Nb$_2$AlC MAX phase was studied in GGA-PBEsol, where its average volume per atom equals 14 Å3/atom.
Within PBEsol+SOC, LaAgZn$_2$ (Fm$\bar{3}$m) is found to have an average volume per atom of 20 Å3/atom.